HSE predicts that Ti3Ru (Immm, orthorhombic) has a near-Fermi-level density of states (DOS, window half-width ≈ 0.2 eV) of 0.754 states/eV per atom and a mean Fermi speed of 3.206 10⁵ m/s. HSE predicts that Mg4ZrAg (P4/mmm, tetragonal) has a near-Fermi-level density of states (DOS, window half-width ≈ 0.2 eV) of 0.380 states/eV per atom. HSE gives MgLu3O (Pm-3m, cubic) (+3% isotropic strain within the (111) plane) a near-Fermi-level density of states (DOS, window half-width ≈ 0.2 eV) of 0.491 states/eV per atom, an E_strain of 18.00 meV/atom and an average of the two in-plane principal stresses (tension taken as positive) of 4.436 GPa. AM05 predicts that Ba5In (P4/mmm, tetragonal) has a near-Fermi-level density of states (DOS, window half-width ≈ 0.2 eV) of 1.482 states/eV per atom. r²SCAN gives NiAu7 (Fm-3m, cubic) a near-Fermi-level density of states (DOS, window half-width ≈ 0.2 eV) of 0.362 states/eV per atom. BLYP predicts that MoCo2 (Immm, orthorhombic) (+3% isotropic strain within the (001) plane) has a near-Fermi-level density of states (DOS, window half-width ≈ 0.2 eV) of 1.421 states/eV per atom, a mean Fermi speed of 2.637 10⁵ m/s, a spin polarization around the Fermi energy of -44.41 % and a maximum local spin moment of 0.750 μB. rVV10 gives Lu2PbI2 (R-3m, rhombohedral) (-2.25% isotropic strain within the (0001) plane) a near-Fermi-level density of states (DOS, window half-width ≈ 0.2 eV) of 0.235 states/eV per atom, an E_strain of 7.074 meV/atom and an average of the two in-plane principal stresses (tension taken as positive) of -1.354 GPa. HISS gives Zr3BN (R-3, rhombohedral) a near-Fermi-level density of states (DOS, window half-width ≈ 0.2 eV) of 0.507 states/eV per atom.